Simulation summary

Q: What does r²SCAN give for sample 4 of Si₀.₅Ge₀.₅ contacted by amorphous Ti₀.₃₃(Si,Ge)0.67 with the Si atom at site 1 of plane 3 (adjacent to 3 Ge and 1 Si) replaced by In?
A: The excess volume introduced by the dopant is 3.64 Å³, the E_res after dopant removal is 0.00079 eV and the unrecovered volume change after removing the dopant (magnitude) is 0.15 Å³.

Task: estimate the r²SCAN result for Ga substituting for Ge in plane 4 (site 3, 1 Ge and 3 Si neighbors) at the a-Ti₀.₅₀(Si,Ge)0.50/Si₀.₅Ge₀.₅ interface, sample 4.
Answer: excess volume introduced by the dopant -2.17 Å³, E_res after dopant removal 0.0012 eV and unrecovered volume change after removing the dopant (magnitude) 0.94 Å³

Q: What does r²SCAN give for a Σ3(111) grain boundary in Mo with S for its roomy atom and C for its tight atom?
A: The GB excess volume is 1.15 Å and the grain boundary specific resistivity is 1.645 fΩ m².

Task: estimate the HSE result for the B jump along Si(0)-Si(2+)-O in model A of the SiO₂/Si(001) interface (entry 20, with Si-Si bond length 2.36 Å and Si-O-Si bond angle 139°).
Answer: formation energy (reference: atom in c-Si) 2.23 eV

Task: estimate the r²SCAN (our DFT code, on a learned potential's structure) result for a Σ13(510) grain boundary in Cu with its roomy atom taken out and S for its tight atom.
Answer: grain boundary specific resistivity 0.529 fΩ m²

Q: What does HSE06 (CP2K, on relaxed structures, arrangements: 3) give for the Si⁰→Si³⁺→O jump of antimony in Si(001)/SiO₂ interface model B (entry 5: Si-Si distance 2.34 Å, Si-O-Si angle 137°) at an applied strain of +0.4%?
A: The ΔE of the hop is 0.790 eV.

Task: estimate the HSE result for the O-Si(IV)-O pathway for oxygen transport in amorphous SiO₂ (structure A, around site 40, 128° and 128° Si-O-Si linkages).
Answer: E_mig 1.44 eV

Task: estimate the r²SCAN (CP2K, on a learned potential's structure, transmission mesh ang: 130) result for a Σ13(134) grain boundary in Mo with C in hole 1.
Answer: grain boundary specific resistivity 0.801 fΩ m²

Task: estimate the r²SCAN (CP2K, on a learned potential's structure, mesh ang: 28, transmission mesh ang: 130) result for a Σ3(112) boundary in tungsten containing an interstitial silicon impurity at site 1.
Answer: grain boundary specific resistivity 1.844 fΩ m²

Q: What does BEEF-vdW (VASP, free layers: 2, k points: 12, layers: 4) give for O₂ on O-covered Co(0001) (θ_O = 1/2 ML)?
A: The barrier to O₂ dissociation is 0.53 eV, the ΔE for dissociative adsorption of O₂ is -1.60 eV and the work function of the surface without the incoming O₂ is 6.58 eV.

Task: estimate the HSE06 + spin-orbit coupling result for B_Si in the film at the a-Ti₀.₅₀(Si,Ge)0.50/Si₀.₅Ge₀.₅ interface (sample 4, site 4, neighbors: 3 Ti, 2 Ge, 2 Si).
Answer: segregation energy relative to the bulk -0.66 eV and electron SBH shift -0.08 eV

Q: What does CCSD(T) at the basis limit give for the insertion of C(OH)₂ into the H₃Si–SiH₃ bond?
A: The insertion barrier relative to separated reactants is 66.43 kJ/mol and the ΔE of reaction is -134.38 kJ/mol.

Q: What does CCSD(T) (Psi4, basis: def2-TZVPD) give for gas-phase HF₂Si–OSiF₃?
A: The energy change on reaction with one CF radical is -1.044 eV.

Task: estimate the HSE06 (VASP, on a learned potential's structure, mesh: 2) result for the Se jump along Si(0)-Si(II)-O in model B of the Si(001)–SiO₂ interface strained by -1.5% (entry no. 55, Si-Si distance 2.36 Å, Si-O-Si angle 153°).
Answer: E_mig 2.36 eV

Q: What does r²SCAN (VASP, on a learned potential's structure, grain ang: 14, mesh ang: 32, relaxed ang: 9) give for a Σ5(210) grain boundary in Rh with B in hole 1 and P for its roomy atom?
A: The E_seg per defect is -1.28 eV.

Q: What does r²SCAN (VASP, relaxed, k points: 4) give for As for Ge in plane 5 (site 3, with 2 Ge and 2 Si as neighbours) at a contact of amorphous Ti0.50(Si,Ge)0.50 on Si0.5Ge0.5, sample 22?
A: The segregation energy relative to the bulk is -0.34 eV, the electron SBH shift is -0.733 eV and the excess volume introduced by the dopant is 0.694 Å³.

Task: estimate the LDA (CP2K, unrelaxed, basis: double-ζ polarised, grid ry: 600, mesh ang: 28, transmission mesh ang: 130) result for the Mo Σ9(221) grain boundary (structure 2).
Answer: grain boundary specific resistivity 0.953 fΩ m²

Q: What does a tunnelling model on HSE06 + spin-orbit coupling give for B for Si in plane 3 (site 2, with 4 Si as neighbours) at a contact of amorphous Ti0.50Si0.50 on Si, sample 26?
A: The log10(ρc [Ω·cm²]) is -8.69.

Q: What does HSE06 + spin-orbit coupling give for P_Ge at the a-Ti₀.₅₀(Si,Ge)0.50/Si₀.₅Ge₀.₅ interface (layer 1, site 3, neighbors: 1 Ti + 2 Ge + 2 Si, sample 17)?
A: The segregation energy relative to the bulk is -0.86 eV and the electron SBH shift is -0.126 eV.

Q: What does CCSD(T) at the basis limit give for the insertion of SiHCl into the H₃C–SiH₃ bond?
A: The insertion barrier relative to separated reactants is 76.06 kJ/mol, the ΔE of reaction is -191.36 kJ/mol and the S–T splitting of the inserting fragment is 148.18 kJ/mol.

Task: estimate the HSE06 + spin-orbit coupling result for an amorphous Ti₀.₅₀Si₀.₅₀ contact on Si (sample 14) with As in place of the Si atom at site 11 in the film (adjacent to 8 Ti and 1 Si).
Answer: segregation energy relative to the bulk -1.01 eV and electron SBH shift -0.029 eV

Q: What does HSE06 (VASP, on relaxed structures, arrangements: 3) give for -2.4%-strained Si(111)/SiO₂ interface model A with F migrating across site 22 on the Si³⁺–O–Si⁴⁺ path (θ(Si–O–Si) = 141°, total charge -1)?
A: The energy of formation relative to the atom in the silicon crystal and an identically charged host is -3.04 eV.

Q: What does PET-MAD (a learned potential) give for the (213̄0) ruthenium grain boundary containing an interstitial nitrogen impurity in cavity 1?
A: The E_seg per defect is -1.26 eV and the GB excess volume is 0.319 Å.

Q: What does HSE06 (VASP, on relaxed structures, arrangements: 3, test path: True) give for a-SiO₂ model A at +0.2% applied strain with C migrating along O-Si(IV)-O around site 100 (Si-O-Si = 144° and 140°)?
A: The E_mig is 2.52 eV.